Calculated properties

1. an O vacancy with added NH near the interface of amorphous SiO2 on amorphous InGaZnO4 (model 2), 1.3 Å into the amorphous InGaZnO4 from interface 2: DFT-HSE06 (remark: one site in one model; a metastable level; this method missed its lab check) thermodynamic transition level ε(+1/0) relative to the valence band maximum of amorphous InGaZnO₄ 1.05 eV